First-principles data

r²SCAN gives HfRhZn11 (space group #12) a density of states at the Fermi energy of 0.32 per eV per atom.

r2SCAN+SOC gives Sr2YAsO6 (space group #225) a valence-band spin-orbit splitting Δ_SO of 0.018 eV, a SOC-induced valence-band spin splitting of 0.00 meV, a valence-band spin-splitting constant of 0.00 eV Å, an energy separation of the spin-split conduction bands of 0.00 meV and a SOC-induced spin-splitting parameter α (conduction band) of 0.00 eV Å.

HSE predicts that PbOs2O2Cl6 (space group #71) has a calculated minimum direct band gap of 1.96 eV.

r2SCAN+rVV10 gives Sr5OS4 (space group #79) an energy above the hull (EAH) of 81 meV per atom, a cohesive energy (E_coh) of 5.01 eV per atom and a density of 3.82 g/cm3.

r²SCAN gives Ni2RhBi4 (space group C2/m) a mean Bader atomic volume of nickel of 14.5 Å3, a mean Bader atomic volume of rhodium of 19.0 Å3 and a mean Bader atomic volume of bismuth of 26.8 Å3.

r²SCAN predicts that Mg6Pd5Zn (space group Immm) has a density of states at the Fermi energy of 0.32 per eV per atom.

r2SCAN+U predicts that KLaPuBr6 (space group P-31c) has a magnitude of the La quadrupole coupling constant of 6.64 MHz, a highest La NQR frequency of 1.42 MHz, a zz component of the Br electric-field-gradient tensor in its principal axis system of -6.92 ×10²¹ V/m², a η_Q(Br) of 0.15, a magnitude of the Br quadrupole coupling constant of 51.6 MHz and a highest Br NQR frequency of 25.9 MHz.

r²SCAN gives Y4Ni4Bi3Sb5 (space group #115) an interband contribution to ε_2 at 0.5 eV of 101, an interband contribution to ε_2 at 0.75 eV of 46, an interband contribution to ε_2 at 1 eV of 29, an interband contribution to ε_2 at 1.25 eV of 16, an interband contribution to ε_2 at 1.5 eV of 11 and an interband contribution to ε_2 at 2 eV of 10.

r²SCAN gives kyawthuite (BiSbO4) (space group C2/c) a ratio of bulk modulus to shear modulus of 1.54, a v_l of 4.72 km/s, a transverse elastic wave velocity v_t of 2.78 km/s, a Debye velocity of 3.08 km/s, a Debye temperature of 389 K and a κ_L,min of 1.0 W m-1 K-1.

r²SCAN predicts that ErZnSn2 (space group #129) has an interband contribution to ε_2 at 0.5 eV of 81, an interband contribution to ε_2 at 0.75 eV of 33, an interband contribution to ε_2 at 1 eV of 21, an interband contribution to ε_2 at 1.25 eV of 16, an interband contribution to ε_2 at 1.5 eV of 18 and an interband contribution to ε_2 at 2 eV of 25.

r²SCAN predicts that Co2Ni3Pd (space group #166) has a magnetic moment at the Ni site of 0.85 μB and a magnetic moment at the Pd site of 0.30 μB.

r²SCAN gives Lu3PtAl3Si2 (space group #189) an interband contribution to ε_2 at 3 eV of 20 and an interband contribution to ε_2 at 5 eV of 9.6.

r²SCAN gives RhIrZn6 (space group #25) a product of resistivity and electron mean free path along the least favourable axis of 18.9 ×10⁻¹⁶ Ω m².

r²SCAN gives Ce2UNpN6 (space group P21/c) a mean Bader atomic volume of cerium of 17.9 Å3, a mean Bader atomic volume of uranium of 14.8 Å3, a mean Bader atomic volume of neptunium of 14.6 Å3 and a mean Bader atomic volume of nitrogen of 13.6 Å3.

r²SCAN predicts that Cu8ZnAl2 (space group P-1) has a mean Bader atomic volume of copper of 13.2 Å3, a mean Bader atomic volume of zinc of 12.4 Å3 and a mean Bader atomic volume of aluminum of 7.3 Å3.

r²SCAN predicts that Li3Y3ZrSe8 (space group #166) has a volume per atom of 24.3 Å³ per atom.

r²SCAN gives Ta2W5Mo5 (space group C2/m) a spectral width of the indefinite-permittivity range of 0.00 eV and an average interband ε₂ between 800 and 2500 nm of 32.

r²SCAN predicts that ScRh3 (space group #194) has a distance between nearest rhodium atoms of 2.72 Å and a minimum scandium–rhodium bond distance d_min of 2.76 Å.

r2SCAN+rVV10 predicts that PmYCl3 (space group #12) has a formation enthalpy of -2.24 eV per atom.

r2SCAN+rVV10 gives Y4InSe3 (space group #65) a product of resistivity and electron mean free path along the least favourable axis of 27.1 ×10⁻¹⁶ Ω m².

r2SCAN+U gives CuMnAu2O6 (space group #15) an energy separation to the next valence band of the same spin of 0.00 eV.

r²SCAN predicts that the 119Sn Mössbauer spectrum of NiCuSn (space group #131) has a Sn isomer shift relative to CaSnO3 or SnO2 of 1.76 mm/s, a QS(Sn) of -2.85 mm/s, a zz component of the Sn electric-field-gradient tensor in its principal axis system of 33.9 ×10²¹ V/m² and a η_Q(Sn) of 0.31.

r²SCAN predicts that ZnGa4Sn (space group #191) has a product of resistivity and electron mean free path along the least favourable axis of 12.4 ×10⁻¹⁶ Ω m².

r2SCAN+rVV10 shifted to the HSE06 gap predicts that CsCeCl5 (space group #15) has a principal refractive index at 589 nm (axis inclined 4° to c) of 1.82, a RI at 589 nm (almost normal to the bc plane) of 1.97 and a refractive index along the b axis at 589 nm of 2.00.